r2SCAN+rVV10 shifted to the HSE06 gap run on Rb3Nb2AsSe11 (space group Cc) finished: calculated onset above band gap = 0.07 eV, onset of direct absorption at 10 per μm = 2.07 eV, direct absorption at 589 nm = 11 per μm, efficiency of an ideal solar cell 0.5 μm thick by direct absorption = 21.3 %